- ordered Sr0.5Ca0.5La2InN (I4/mmm): HISS transverse speed of sound in a polycrystal 2.880 km/s, elastic Debye temperature 316.3 K
- ordered Cs0.5Rb0.5AuO2 (Amm2): PBEsol transverse speed of sound in a polycrystal 1.377 km/s, elastic Debye temperature 161.5 K
- Rb2K2Sr3CaAs4 (Fmm2): PBEsol transverse speed of sound in a polycrystal 1.621 km/s, elastic Debye temperature 162.2 K
- ordered Hf1.5Ti2.5In (C2): PET-OMAD-S (machine-learned potential) transverse speed of sound in a polycrystal 1.519 km/s, elastic Debye temperature 191.8 K
- lutetium indium niobium oxide (LuInNb2O8) (Cm): PBEsol transverse speed of sound in a polycrystal 2.727 km/s, elastic Debye temperature 376.0 K
- ordered YSi0.75Ge1.25 (C2): PET-OMAD-S (machine-learned potential) transverse speed of sound in a polycrystal 2.105 km/s, elastic Debye temperature 259.0 K
- magnesium zinc cadmium sulfide (Mg4ZnCdS6) (C2/m): HSE06 transverse speed of sound in a polycrystal 3.588 km/s, elastic Debye temperature 454.5 K
- Cs4BaSr3Bi4 (I-42m): PET-OMAD-S (machine-learned potential) transverse speed of sound in a polycrystal 1.069 km/s, elastic Debye temperature 96.84 K
- Na2AlI3 (Immm): PBEsol transverse speed of sound in a polycrystal 1.482 km/s, elastic Debye temperature 152.9 K
- O4 Sb1 Sc1 (P21/c): PBEsol transverse speed of sound in a polycrystal 4.211 km/s, elastic Debye temperature 612.4 K
- lanthanum scandium indium telluride (La2ScIn3Te6) (Cm): PET-OMat-S (machine-learned potential) transverse speed of sound in a polycrystal 1.528 km/s, elastic Debye temperature 153.5 K
- Al1 Br3 Cl3 Rb1 (P1): PBEsol transverse speed of sound in a polycrystal 0.954 km/s, elastic Debye temperature 96.49 K
- Lu2 N2 O3 Sc2 (Cm): SevenNet-l3i5 (machine-learned potential) transverse speed of sound in a polycrystal 2.691 km/s, elastic Debye temperature 374.9 K
- CaAg2SiSe3S (P1): PBEsol (remark: doubtful: it relaxed to a cell whose proportions differ from the given one's by over 8%) transverse speed of sound in a polycrystal 1.540 km/s, elastic Debye temperature 182.5 K
- CaYAuTe3 (Cmcm): PBEsol transverse speed of sound in a polycrystal 1.461 km/s, elastic Debye temperature 161.2 K
- ordered Mg0.5Cd0.5GeP2 (I-4): PET-OMAD-S (machine-learned potential) transverse speed of sound in a polycrystal 2.863 km/s, elastic Debye temperature 339.9 K
- potassium cadmium tin sulfide (K2CdSnS4) (C2): PBEsol transverse speed of sound in a polycrystal 1.741 km/s, elastic Debye temperature 191.1 K
- intermetallic Ti6Rh2MnCo3 (I4mm): r²SCAN (remark: doubtful) transverse speed of sound in a polycrystal 3.369 km/s, elastic Debye temperature 467.9 K
- ordered BaAgBiSe0.5S2.5 (Pm): MACE-MPA-0+D3(BJ) (machine-learned potential) transverse speed of sound in a polycrystal 1.840 km/s, elastic Debye temperature 206.2 K
- Br3 Ca1 I3 In2 Pb1 (P1): HSE06 transverse speed of sound in a polycrystal 1.111 km/s, elastic Debye temperature 107.0 K
- C2 Co4 Cu1 Fe1 Sc2 (I4/mmm): PBEsol transverse speed of sound in a polycrystal 3.695 km/s, elastic Debye temperature 555.1 K
- lutetium aluminum nitride (LuAl2N3) (Imm2): PBEsol transverse speed of sound in a polycrystal 3.275 km/s, elastic Debye temperature 474.8 K
- intermetallic ZrCuGaAl (Pmmm): PBEsol transverse speed of sound in a polycrystal 3.370 km/s, elastic Debye temperature 443.6 K
- Sc4P3S (Pm-3m): PET-OMAD-S (machine-learned potential) transverse speed of sound in a polycrystal 4.278 km/s, elastic Debye temperature 540.8 K